{"compound": "Ru2Ni7PtPd2", "space_group": "I4mm", "method": "PET-OMat-S (machine-learned potential)", "arithmetic mean of the Voigt and Reuss shear moduli [GPa]": 91.27, "aggregate Young's modulus Y (VRH) [GPa]": 238.6, "maximum zone-centre phonon frequency ω_max of the modelled cell [cm⁻¹]": 256.9, "formation energy referenced to the P4/mmm phases of RuPt4Pd and RuNi4Pd [meV atom⁻¹]": -14.46, "Hill-averaged Poisson ratio": 0.307, "polycrystalline P-wave velocity [km/s]": 5.386}
{"compound": "cubic sodium radium iridium hydride NaRaIrH6", "space_group": "F-43m", "method": "PET-MAD-S 1.6 (machine-learned potential)", "arithmetic mean of the Voigt and Reuss shear moduli [GPa]": 5.22, "aggregate Young's modulus Y (VRH) [GPa]": 14.89, "C11 [GPa]": 62.25, "C12 [GPa]": 19.56, "C44 [GPa]": 0.86, "Hill-averaged Poisson ratio": 0.427}
{"compound": "monoclinic ordered Zr0.5Ti0.5SSe", "space_group": "P2/m", "method": "vdW-DF2", "arithmetic mean of the Voigt and Reuss shear moduli [GPa]": 18.55, "aggregate Young's modulus Y (VRH) [GPa]": 46.40, "Hill-averaged Poisson ratio": 0.251}
{"compound": "tetragonal cadmium lead phosphide CdPbP2", "space_group": "I-42d", "method": "PET-MAD-S 1.6+D3(BJ) (machine-learned potential)", "arithmetic mean of the Voigt and Reuss shear moduli [GPa]": 22.42, "aggregate Young's modulus Y (VRH) [GPa]": 59.71, "C11 [GPa]": 76.29, "C12 [GPa]": 50.31, "C13 [GPa]": 50.27, "C33 [GPa]": 77.06}
{"compound": "cubic ordered Cs0.25Li0.75NbS3", "space_group": "Im-3", "method": "MACE-MPA-0 (machine-learned potential)", "arithmetic mean of the Voigt and Reuss shear moduli [GPa]": 25.51, "aggregate Young's modulus Y (VRH) [GPa]": 66.60, "C11 [GPa]": 113.2, "C12 [GPa]": 28.91, "C44 [GPa]": 18.00, "maximum zone-centre phonon frequency ω_max of the modelled cell [cm⁻¹]": 354.6}
{"compound": "trigonal AlB2P2Sb", "space_group": "P3m1", "method": "HSE06", "arithmetic mean of the Voigt and Reuss shear moduli [GPa]": 82.51, "aggregate Young's modulus Y (VRH) [GPa]": 198.6, "C11 [GPa]": 222.9, "C12 [GPa]": 50.92, "C13 [GPa]": 46.43, "C33 [GPa]": 273.6}
{"compound": "monoclinic lithium barium thorium sulfide Li2Ba2ThS5", "space_group": "C2/m", "method": "SevenNet-l3i5 (machine-learned potential)", "arithmetic mean of the Voigt and Reuss shear moduli [GPa]": 18.08, "aggregate Young's modulus Y (VRH) [GPa]": 46.64, "Hill-averaged Poisson ratio": 0.290, "polycrystalline P-wave velocity [km/s]": 3.723, "polycrystalline transverse sound velocity [km/s]": 2.025, "Debye temperature from elastic constants [K]": 228.1}
{"compound": "tetragonal intermetallic BaMg6Ag2", "space_group": "P4/mmm", "method": "PET-OMat-S (machine-learned potential)", "arithmetic mean of the Voigt and Reuss shear moduli [GPa]": 11.68, "aggregate Young's modulus Y (VRH) [GPa]": 31.34, "C11 [GPa]": 41.56, "C12 [GPa]": 26.54, "C13 [GPa]": 31.16, "C33 [GPa]": 36.81}
{"compound": "tetragonal intermetallic MoRh6Ga", "space_group": "P4/mmm", "method": "PET-MAD-S 1.6 (machine-learned potential)", "arithmetic mean of the Voigt and Reuss shear moduli [GPa]": 110.0, "aggregate Young's modulus Y (VRH) [GPa]": 285.0, "C11 [GPa]": 409.7, "C12 [GPa]": 105.3, "C13 [GPa]": 178.3, "C33 [GPa]": 345.8}
{"compound": "BaAu3Ge", "space_group": "P4/nmm", "method": "SevenNet-0 (machine-learned potential)", "remark": "doubtful: it relaxed to a cell whose proportions differ from the given one's by over 8%", "arithmetic mean of the Voigt and Reuss shear moduli [GPa]": 12.45, "aggregate Young's modulus Y (VRH) [GPa]": 34.75, "C11 [GPa]": 56.69, "C12 [GPa]": 45.80, "C13 [GPa]": 62.58, "C33 [GPa]": 110.3}
{"compound": "cubic nickel zinc germanide Ni12Zn3Ge", "space_group": "Im-3m", "method": "MACE-MPA-0 (machine-learned potential)", "arithmetic mean of the Voigt and Reuss shear moduli [GPa]": 66.36, "aggregate Young's modulus Y (VRH) [GPa]": 175.4, "maximum zone-centre phonon frequency ω_max of the modelled cell [cm⁻¹]": 252.6, "formation energy referenced to the Pm-3m phases of Ni3Ge and Ni3Zn [meV atom⁻¹]": -8.101, "Hill-averaged Poisson ratio": 0.321, "polycrystalline P-wave velocity [km/s]": 5.343}
{"compound": "tetragonal titanium palladium aluminum antimonide Ti2Pd2AlSb", "space_group": "I-42d", "method": "MACE-MPA-0 (machine-learned potential)", "arithmetic mean of the Voigt and Reuss shear moduli [GPa]": 36.51, "aggregate Young's modulus Y (VRH) [GPa]": 98.10, "C11 [GPa]": 142.3, "C12 [GPa]": 87.81, "C13 [GPa]": 83.67, "C33 [GPa]": 145.9}
{"compound": "rhombohedral intermetallic Ti2Co3Al2", "space_group": "R3m", "method": "PET-OMat-S (machine-learned potential)", "arithmetic mean of the Voigt and Reuss shear moduli [GPa]": 26.02, "aggregate Young's modulus Y (VRH) [GPa]": 73.05, "C11 [GPa]": 190.3, "C12 [GPa]": 75.36, "C13 [GPa]": 94.17, "C33 [GPa]": 247.2}
{"compound": "Y4SiSbTe2", "space_group": "P2/m", "method": "PET-OMat-S (machine-learned potential)", "arithmetic mean of the Voigt and Reuss shear moduli [GPa]": 33.74, "aggregate Young's modulus Y (VRH) [GPa]": 84.87, "Hill-averaged Poisson ratio": 0.258}
{"compound": "La5As4S", "space_group": "I4/mmm", "method": "PET-OMat-S (machine-learned potential)", "arithmetic mean of the Voigt and Reuss shear moduli [GPa]": 37.69, "aggregate Young's modulus Y (VRH) [GPa]": 95.21, "C11 [GPa]": 114.5, "C12 [GPa]": 62.79, "C13 [GPa]": 22.92, "C33 [GPa]": 156.4}
{"compound": "Zr5NbC5", "space_group": "C2/m", "method": "SevenNet-0 (machine-learned potential)", "arithmetic mean of the Voigt and Reuss shear moduli [GPa]": 103.1, "aggregate Young's modulus Y (VRH) [GPa]": 266.6, "Hill-averaged Poisson ratio": 0.293, "polycrystalline P-wave velocity [km/s]": 7.326, "polycrystalline transverse sound velocity [km/s]": 3.961, "Debye temperature from elastic constants [K]": 546.1}
{"compound": "Ag2FeSnSe4", "space_group": "Pmn21", "method": "PET-OMat-S (machine-learned potential)", "remark": "not the ground state", "arithmetic mean of the Voigt and Reuss shear moduli [GPa]": 12.80, "aggregate Young's modulus Y (VRH) [GPa]": 35.07, "Hill-averaged Poisson ratio": 0.370, "polycrystalline P-wave velocity [km/s]": 3.371, "polycrystalline transverse sound velocity [km/s]": 1.533, "Debye temperature from elastic constants [K]": 171.7}
{"compound": "monoclinic cesium silver telluride CsAg3Te2", "space_group": "C2/m", "method": "PBEsol", "arithmetic mean of the Voigt and Reuss shear moduli [GPa]": 6.80, "aggregate Young's modulus Y (VRH) [GPa]": 17.08, "Hill-averaged Poisson ratio": 0.256, "polycrystalline P-wave velocity [km/s]": 1.971, "polycrystalline transverse sound velocity [km/s]": 1.129, "Debye temperature from elastic constants [K]": 112.2}
{"compound": "tetragonal vanadium nickel antimonide VNi12Sb3", "space_group": "P4/mmm", "method": "MACE-MPA-0 (machine-learned potential)", "arithmetic mean of the Voigt and Reuss shear moduli [GPa]": 72.24, "aggregate Young's modulus Y (VRH) [GPa]": 189.7, "C11 [GPa]": 257.4, "C12 [GPa]": 128.2, "C13 [GPa]": 127.3, "C33 [GPa]": 239.3}
{"compound": "tetragonal intermetallic Fe2PtAl3", "space_group": "P4/mmm", "method": "MACE-MPA-0 (machine-learned potential)", "arithmetic mean of the Voigt and Reuss shear moduli [GPa]": 76.71, "aggregate Young's modulus Y (VRH) [GPa]": 200.3, "C11 [GPa]": 205.5, "C12 [GPa]": 146.0, "C13 [GPa]": 143.6, "C33 [GPa]": 282.6}
{"compound": "monoclinic intermetallic Eu2ZnIn3", "space_group": "Cm", "method": "PET-OMat-S (machine-learned potential)", "arithmetic mean of the Voigt and Reuss shear moduli [GPa]": 25.11, "aggregate Young's modulus Y (VRH) [GPa]": 62.41, "maximum zone-centre phonon frequency ω_max of the modelled cell [cm⁻¹]": 154.4, "formation energy referenced to the Imma phases of EuIn2 and EuZn2 [meV atom⁻¹]": -11.85, "Hill-averaged Poisson ratio": 0.242, "polycrystalline P-wave velocity [km/s]": 3.187}
{"compound": "LaGaSbBi", "space_group": "C2221", "method": "PET-OMat-S (machine-learned potential)", "arithmetic mean of the Voigt and Reuss shear moduli [GPa]": 31.68, "aggregate Young's modulus Y (VRH) [GPa]": 78.29, "Hill-averaged Poisson ratio": 0.236, "polycrystalline P-wave velocity [km/s]": 3.467, "polycrystalline transverse sound velocity [km/s]": 2.039, "Debye temperature from elastic constants [K]": 218.0}
{"compound": "orthorhombic barium nickel silicide BaNiSi", "space_group": "Cmce", "method": "MACE-MPA-0 (machine-learned potential)", "arithmetic mean of the Voigt and Reuss shear moduli [GPa]": 24.85, "aggregate Young's modulus Y (VRH) [GPa]": 65.25, "Hill-averaged Poisson ratio": 0.313, "polycrystalline P-wave velocity [km/s]": 4.255, "polycrystalline transverse sound velocity [km/s]": 2.219, "Debye temperature from elastic constants [K]": 254.2}
{"compound": "CaPd2PAs", "space_group": "I4mm", "method": "PET-OMat-S (machine-learned potential)", "arithmetic mean of the Voigt and Reuss shear moduli [GPa]": 32.21, "aggregate Young's modulus Y (VRH) [GPa]": 86.95, "C11 [GPa]": 152.9, "C12 [GPa]": 50.68, "C13 [GPa]": 78.02, "C33 [GPa]": 152.8}
{"compound": "CaZnO2", "space_group": "P3121", "method": "PBEsol", "arithmetic mean of the Voigt and Reuss shear moduli [GPa]": 17.05, "aggregate Young's modulus Y (VRH) [GPa]": 48.65, "C11 [GPa]": 147.8, "C12 [GPa]": 129.1, "C13 [GPa]": 76.62}
{"compound": "monoclinic intermetallic Ba3AgAu3In2", "space_group": "Cm", "method": "PET-MAD-S 1.6 (machine-learned potential)", "arithmetic mean of the Voigt and Reuss shear moduli [GPa]": 16.28, "aggregate Young's modulus Y (VRH) [GPa]": 43.26, "maximum zone-centre phonon frequency ω_max of the modelled cell [cm⁻¹]": 140.0, "formation energy referenced to the C2/m phases of Ba3Au4In2 and Ba3Ag4In2 [meV atom⁻¹]": -5.538, "Hill-averaged Poisson ratio": 0.328, "polycrystalline P-wave velocity [km/s]": 2.757}
{"compound": "trigonal Sn2PtS3Se3", "space_group": "P3m1", "method": "PBEsol+D3(BJ)", "remark": "doubtful: it relaxed to a cell whose proportions differ from the given one's by over 8%", "arithmetic mean of the Voigt and Reuss shear moduli [GPa]": 28.17, "aggregate Young's modulus Y (VRH) [GPa]": 72.41, "C11 [GPa]": 149.2, "C12 [GPa]": 52.18, "C13 [GPa]": 36.51}
{"compound": "tetragonal ordered Mg0.5Cd0.5S0.75Se0.25", "space_group": "P4/mmm", "method": "r2SCAN", "arithmetic mean of the Voigt and Reuss shear moduli [GPa]": 44.14, "aggregate Young's modulus Y (VRH) [GPa]": 111.6, "C11 [GPa]": 138.3, "C12 [GPa]": 48.45, "C13 [GPa]": 49.42, "C33 [GPa]": 138.7}
{"compound": "tetragonal strontium copper antimonide Sr2CuSb", "space_group": "I4/mmm", "method": "optB88-vdW", "arithmetic mean of the Voigt and Reuss shear moduli [GPa]": 22.27, "aggregate Young's modulus Y (VRH) [GPa]": 55.21, "C11 [GPa]": 63.67, "C12 [GPa]": 26.67, "C13 [GPa]": 15.76, "C33 [GPa]": 73.85}
{"compound": "rhombohedral KAlC2O6", "space_group": "R-3", "method": "MACE-MPA-0 (machine-learned potential)", "arithmetic mean of the Voigt and Reuss shear moduli [GPa]": 32.79, "aggregate Young's modulus Y (VRH) [GPa]": 82.60, "C11 [GPa]": 174.2, "C12 [GPa]": 31.66, "C13 [GPa]": 35.11, "C33 [GPa]": 50.26}
{"compound": "Sr3IrC3P2N", "space_group": "Pm", "method": "r2SCAN", "arithmetic mean of the Voigt and Reuss shear moduli [GPa]": 17.52, "aggregate Young's modulus Y (VRH) [GPa]": 44.90, "Hill-averaged Poisson ratio": 0.281, "polycrystalline P-wave velocity [km/s]": 3.642, "polycrystalline transverse sound velocity [km/s]": 2.009, "Debye temperature from elastic constants [K]": 239.0}
{"compound": "trigonal ordered Mg2Si0.5Ge0.5O4", "space_group": "P3m1", "method": "HSE06", "arithmetic mean of the Voigt and Reuss shear moduli [GPa]": 65.57, "aggregate Young's modulus Y (VRH) [GPa]": 166.3, "formation energy referenced to the P-3m1 phases of Mg2SiO4 and Mg2GeO4 [meV atom⁻¹]": 0.996, "Hill-averaged Poisson ratio": 0.268, "polycrystalline P-wave velocity [km/s]": 7.581, "polycrystalline transverse sound velocity [km/s]": 4.266}